DFT results

According to GAM, monoclinic ordered AlP0.5As0.5 in P21/m, No. 11 (remark: doubtful) has an average electron effective mass of 0.24 m_e.
According to TM, orthorhombic AgBiSBr2 in Cmcm, No. 63 has an average electron effective mass of 0.33 m_e.